Computed values

tetragonal Li$_3$NbO$_4$ (lithium niobium oxide) (I$\bar{4}$2m, no. 121), using the Li$_3$VO$_4$ cell parameters by PBEsol (remark: doubtful) → hole effective mass (harmonic mean over directions) 2.550 m_0
hexagonal AlGa$_2$N$_2$Sb (P6$_3$mc, no. 186), under an applied pressure of 0.5 GPa by HSE06+D3(BJ) (remark: doubtful) → near-Fermi-level density of states (DOS, window half-width ≈ 0.4 eV) 0.136 states/eV per atom
HfSnS2Te2 (Imma), -1.2% biaxial strain in the (001) plane by SCAN → near-Fermi-level density of states (DOS, window half-width ≈ 0.4 eV) 0.279 states/eV per atom
trigonal Hg$_2$Mg$_4$STe$_5$ (P3m1, no. 156), under an applied pressure of 2 GPa by TM → near-Fermi-level density of states (DOS, window half-width ≈ 0.4 eV) 0.266 states/eV per atom
CuMoO4 (Cmcm), +0.8% uniaxial strain along [100] by HSE06 → magnetic moment per atom 0.17 Bohr magnetons per atom
trigonal CuO$_6$Si$_2$Zn (P3m1, no. 156) by PBEsol → V/N 9.5 Å^3/atom
perovskite AlCTi$_3$ by SevenNet-l3i5 (machine-learned potential) → formation energy per atom -0.67 eV atom⁻¹
hexagonal SmCo3B2 (P6/mmm) by PBEsol+DMFT → maximum dynamically screened moment of a d shell in the paramagnetic state 0.142 Bohr magnetons, largest instantaneous d-electron local moment 1.417 Bohr magnetons, effective mass enhancement 1.327
tetragonal Cu$_2$GeMgSe$_4$ (I$\bar{4}$2m, no. 121) by HSE06 → theoretical min. direct gap 1.225 eV
FeCu7 (Fm-3m), on the lattice of FeIr7 by r2SCAN → magnetic moment per atom 0.40 Bohr magnetons per atom
tetragonal intermetallic CeLaCd$_3$Pb$_3$ (P$\bar{4}$m2, no. 115), under biaxial strain of -1.2% in the (100) plane by rev-vdW-DF2 → theoretical VBM–CBM gap 0.00 eV
HgI (I4/mmm), -2% biaxial strain in the (001) plane by vdW-DF-cx (remark: doubtful: it relaxed to a cell whose proportions differ from the given one's by over 8%) → strain energy per atom 3.789 meV atom⁻¹, direction-averaged in-plane stress σ$_{ip}$ (positive for tension) -0.996 GPa